Computed values

compound  space group  system  method  remark  result
CaPdAgZn  R3m  (11-20) surface, 8.8 Å film  SCAN+rVV10  doubtful: it includes the strain energy of another functional's geometry  surface energy γ 1.11 J/m²
indium(I) selenide (In2Se)  P63/mmc  -  PBEsol  -  density of states within about 0.2 eV of the Fermi energy 0.338 states/eV per atom
Ca3Mg4La  P4/mmm  neutral Ca vacancy (site 1 of 2), simulation box of 32 atoms  HSE06  -  density of states within about 0.4 eV of the Fermi energy 0.801 states/eV per atom
TaCr2  Fd-3m  Ru substituting for Cr, 1 in 16  optB86b-vdW  doubtful: it includes the strain energy of another functional's geometry  substitution energy E_sub -0.01 eV
SrAu3  R-3m  (11-20) facet, 4.7 Å thick  r2SCAN+SOC  -  work function 4.68 eV
Ru2O5  C2/m  neutral O vacancy (site 2 of 3), O-rich limit, 28-atom supercell  PBEsol  -  formation energy 2.88 eV
La3W2N6  I4/mmm  neutral interstitial B, 33-atom host supercell, chemical potentials taken from the elemental phases  PBEsol  -  formation energy 1.30 eV
HfTi2In  P4/mmm  -  PBEsol  -  density of states within about 0.4 eV of the Fermi energy 1.153 states/eV per atom
Ti4NiAgAl6  Imm2  neutral Al vacancy (site 3 of 6), simulation box of 24 atoms  r2SCAN-L  -  density of states within about 0.4 eV of the Fermi energy 0.798 states/eV per atom
SrNi2Ga2  P4/nmm  (100) facet, 4.2 Å thick  HSE06  -  work function 2.34 eV
Sr7H12Br2  P-6  Se substituting for Br (23-fold site), substitution level 1/4  vdW-DF3-opt1  -  calculated energy separation between the highest filled and lowest empty states 0.000 eV
YPdBC  -  (100) slab, approximately 9 Å thick, indexed in the ordered unit cell, with Cu on the outermost Pd sites  HSE06  -  density of states within about 0.2 eV of the Fermi energy 0.242 states/eV per atom
ordered In0.5Ga0.5Se0.5Te0.5  P63mc  isolated sheet, 3L  PET-MAD-S 1.6+D3(BJ) (machine-learned potential)  -  energy of cleavage 0.30 J/m²
Ta3NbIr5  Imm2  -  TM  doubtful: it includes the strain energy of another functional's geometry  ΔH_mix relative to Ta4Ir5 (I4/mmm) and Nb4Ir5 (I4/mmm) -0.350 meV atom⁻¹
Sc2AgZn  P4/mmm  Hf substituting for Sc, substitution level 1/16  HSE06  -  density of states within about 0.4 eV of the Fermi energy 0.557 states/eV per atom
In5GaSe4S2  P3m1  neutral Ga self-interstitial, 36-atom host supercell, chemical potentials taken from the elemental phases  GAM  doubtful: it includes the strain energy of another functional's geometry  formation energy 2.13 eV
ordered AlP0.5As0.5  C2  neutral P vacancy (site 1 of 3), simulation box of 36 atoms  PBEsol  doubtful  total magnetic moment per cell 0.333 μ_B; largest single-site spin moment (m_max) 0.026 μ_B
M-type GdTaO4  C2/c  La substituting for Gd, 1 in 4  PBEsol+SOC  -  calculated max. energy gap near E_F 3.256 eV; calculated energy separation between the highest filled and lowest empty states 3.256 eV
Sr2Pd2Ga  Fdd2  -  PBEsol  without LO-TO splitting  ω_max(Γ) 222 cm^-1
Ti3Cu  Pm-3n  neutral Cu vacancy, simulation box of 32 atoms  r2SCAN+rVV10  -  density of states within about 0.4 eV of the Fermi energy 1.172 states/eV per atom
ordered MoS0.5Te1.5  P-6m2  neutral Mo-on-Te antisite (site 3 of 3), simulation box of 36 atoms  rVV10  doubtful  total magnetic moment per cell 0.375 μ_B; largest single-site spin moment (m_max) 0.165 μ_B
SrMg2WN4  Pmn21  -  MS0  -  calculated max. energy gap near E_F 3.272 eV; calculated energy separation between the highest filled and lowest empty states 3.272 eV
KNaTeBr6  P312  -  HSE06  doubtful  direction-averaged hole mass m_h (harmonic mean) 3.188 m0
Sr2MgSn  Fm-3m  (110) facet, 8.5 Å thick  HSE06  -  calculated band gap E_g 0.00 eV